When TiGe3O8(100) in C2/m is calculated with DFT (r2SCAN), the E_surf is 1.09 J/m^2.
When TlReO4 in I41/a is calculated with DFT (r2SCAN), the magnetization M is 0.00 μB per atom.
When CuGaAl intermetallic in R-3m is calculated with DFT (r2SCAN), the average volume per atom is 15.7 A^3/atom.
When Zr6Fe6Si2P4H in Amm2 (no spin) is calculated with DFT (r2SCAN), the mass density is 6.92 g/cm³, the cohesive energy of the solid is 5.37 eV per atom and the DOS at E_F is 0.573 per eV per atom.
When Ti2Te3 (titanium telluride) in Cm is calculated with DFT-PBEsol, the shear modulus is 38 GPa and the elastic modulus is 94 GPa.
We ran r2SCAN+rVV10 on BiScS3 (bismuth scandium sulfide) in Fddd and found that its magnetization M is 0.00 μB per atom.
We ran DFT (r2SCAN) on a (110) slab of Nd2CuGa3 intermetallic in Imm2 and found that its vacuum work function is 3.67 eV.
We ran DFT (r2SCAN) on NbOsSb (niobium osmium antimonide) in F-43m and found that its average volume per atom is 19.9 A^3/atom.
We ran hybrid DFT (HSE06) on jimboite (manganese orthoborate) and found that its calculated VBM–CBM gap is 4.23 eV.
We ran DFT (r2SCAN) on SrCa2Ga2Si2 (strontium calcium gallium silicide) in Immm and found that its ΔE_f is -0.61 eV per atom.
We ran DFT (r2SCAN) on Na3Ta8N12 in P-31m (remark: the magnetic order is undecided) and found that its magnetization M is 0.04 μB per atom.
We ran band alignment (HSE06, as a correction to r2SCAN+rVV10) on zinc silicate phase II(110) (remark: about 1.3 eV more on a face of like energy) and found that its minimum band offset relative to CdTe (HSE06) is -0.09 eV and its HSE06 conduction band offset relative to CdTe for the most stable surface is -0.09 eV.
We ran r2SCAN+rVV10 on LiSr2AsSe in P6_3/mmc and found that its shear modulus is 34 GPa and its elastic modulus is 82 GPa.
We ran DFT (r2SCAN) on HfZrAs2 (hafnium zirconium arsenide) in P-6m2 and found that its shear modulus is 72 GPa and its elastic modulus is 182 GPa.
When Lu2HfN3 (lutetium hafnium nitride) in P-3m1 is calculated with DFT (r2SCAN), the bulk elastic modulus is 219 GPa.
When ZnBe4Te5 (zinc beryllium telluride) in I-4 is calculated with hybrid DFT (HSE06), the magnetization M is 0.00 μB per atom.